{"compound": "N2H4 on Cp-precovered Mo(110) (2.3 Cp/nm²)", "system": "1.75 nm² cell", "method": "RPBE//rev-vdW-DF2", "remark": "the same calculation in rev-vdW-DF2 missed its lab check on clean surfaces; the clean surface's cell may differ in width", "adsorption energy difference from the bare surface (positive if weaker) [eV]": 0.75}
{"compound": "NH2 adsorbed on Ru(0001) precovered with 2.5 acac per nm²", "system": "1.59 nm² cell, acac: acetylacetonate", "method": "RPBE//rev-vdW-DF2", "remark": "the same calculation in rev-vdW-DF2 missed its lab check on clean surfaces; the clean surface's cell may differ in width", "adsorption energy difference from the bare surface (positive if weaker) [eV]": 0.11}
{"compound": "Cp adsorbed on Al/Ni-terminated NiAl(110) precovered with 12.2 Al per nm²", "system": "1.64 nm² cell", "method": "rev-vdW-DF2", "remark": "this method missed its lab check on clean surfaces; the clean surface's cell may differ in width", "adsorption energy difference from the bare surface (positive if weaker) [eV]": -0.35}
{"compound": "NH3 adsorbed on Rh(111) precovered with 1.9 (Cp) per nm²", "system": "1.57 nm² cell", "method": "RPBE//rev-vdW-DF2", "remark": "the same calculation in rev-vdW-DF2 missed its lab check on clean surfaces; the clean surface's cell may differ in width", "adsorption energy difference from the bare surface (positive if weaker) [eV]": 0.31}
{"compound": "adsorbed SiHCl2 on tetragonal MoSi2(112) (Si termination, 12.1 O/nm² preadsorbed)", "system": "1.24 nm² cell", "method": "rev-vdW-DF2", "remark": "this method missed its lab check on clean surfaces; the surface itself rearranges; an adsorbed state may be short-lived; the layer has a lower arrangement that the search missed; may include a further rebuilding of the surface", "adsorption energy difference from the bare surface (positive if weaker) [eV]": 0.71}